Computed values

* reaction AlH3(N(CH3)3)* → AlH2(N(CH3)3)* + H* on Ru(0001) precovered with 1.3 hfac per nm², 1.59 nm² cell, hfac: hexafluoroacetylacetonate: RPBE//rev-vdW-DF2 transition-state energy referenced to the vapor-phase reactant -3.30 eV
* reaction RhCp(CO)2* → Rh(CO)2* + (Cp)* on Rh(211) precovered with 1.7 (Cp) per nm², 1.78 nm² cell: RPBE//rev-vdW-DF2 (remark: the layer rearranges into a higher form than its reference, and a lower one may exist; the search may have missed a lower arrangement of the layer) transition-state energy referenced to the vapor-phase reactant -0.91 eV
* MoO2I2* → MoOI2* + O* on Mo(110) already carrying 14.3 × 10¹⁴ Zn adatoms/cm², 1.12 nm² cell: optB88-vdW//rev-vdW-DF2 (remark: the same calculation in rev-vdW-DF2 missed its lab check on clean surfaces' barriers; DFT didn't follow the whole path) transition-state energy referenced to the vapor-phase reactant -0.54 eV, transition-state energy relative to that on the clean surface, both referenced to the gas phase 5.21 eV